First-principles data

The neutral point defect V_W in WNbS₄ [No. 59] (24-site supercell, all Δμ = 0 relative to the elemental phases) was studied in PBE (remark: doubtful: it includes the strain energy of another functional's geometry), where its formation energy E_f equals 5.16 eV.

the cubic strontium difluoride(1 1 1) surface (film thickness 16.6 Å) was studied in PBE (remark: doubtful: it includes the strain energy of another functional's geometry), where its E_surf equals 0.31 J/m^2. Experimentally, it has a surface energy of 0.42 J/m² (single crystal, (111) face, cleavage).

Within PBEsol, TiZrCd₂O₆ [No. 146] is found to have a v_L (polycrystal) of 5.727 km/s, a S-wave velocity of the polycrystalline material of 2.575 km/s and a Debye temperature Θ_D from the average sound velocity of 373.0 K.

The neutral point defect Oᵢ in manganese monosulfide (MnS) [No. 119] (Mn-rich limit, 32-atom supercell) was studied in LDA (remark: doubtful: it includes the strain energy of another functional's geometry), where its formation energy E_f equals -2.16 eV.

Within AM05, AlGaIn₂Sb₄ [No. 115] is found to have a calculated gap between the highest occupied and lowest unoccupied levels of 0.078 eV.

Li2TaNbO6 [R3] was studied in LDA (remark: doubtful: it includes the strain energy of another functional's geometry), where its excess enthalpy over a mechanical mixture of R3c LiTaO₃ and R3c LiNbO₃ equals 1.108 meV per atom.

Within rev-vdW-DF2, a 2D form of TaZrS₂Se₂ [No. 6] (layer count 2) is found to have a calculated electronic band gap of 0.00 eV.

Within LDA, delafossite CoPdO₂ [No. 166] (remark: doubtful) is found to have a density of states N(E) averaged over approximately E_F ± 0.2 eV of 0.181 states/eV per atom.